HgInGaSnP4 in I-4 / r2SCAN+rVV10 / B0 74 GPa